First-principles data

We ran DFT-PBEsol on monoclinic TlSO2F (P2_1/m, No. 11) and found that its hole effective mass m_h* harmonically averaged over directions is 1.796 m0.
When a film, in (10-11) orientation, of In4Rh2Ir (thickness ≈ 8 Å, indices referred to the ordered cell, Al substituted for the outermost In) is calculated with DFT-PBEsol, the N(E) within ~0.2 eV of E_F is 0.518 states/eV per atom.
When a (110) slab of cubic SnNi2U (d_slab = 6.8 Å) is calculated with PET-OMat-S (machine-learned potential), the surface energy γ is 1.24 J m-2.
When phosphorus on the nitrogen site (P_N) (4-fold site) in tetragonal Nb4N5 (I4/m, No. 87) (20% P doping) is calculated with r2SCAN+SOC, the N(E) within ~0.4 eV of E_F is 0.434 states/eV per atom.